Computed values

r²SCAN on r²SCAN+rVV10 geometries run on hydroxylated hexagonal La2O3(0001) (10.0 OH/nm²), Cl atom (in Cl3Hf; bonded to Hf, and to La of the surface; accepting 2 H bonds from O; one of 2 alike) of the adsorbed product of the step O-H* + HfCl4 → O-HfCl3* + HCl, surface coverage 0.83 nm⁻² (remark: one of several forms of this termination; the surface is metastable, as it has a lower form; the product may have lower forms) finished: ground-state QTAIM charge of Cl = -0.73 e, spread of initial-state Cl 2p3/2 binding-energy shifts over like sites (maximum minus minimum) = 0.17 eV